[r²SCAN+D3(BJ)] CaMg6Cu6 (space group C2/m, no. 12), neutral V_Mg center (site 3 of 3), 26-atom cell: density of states within about 0.4 eV of the Fermi level = 0.391 states/eV per atom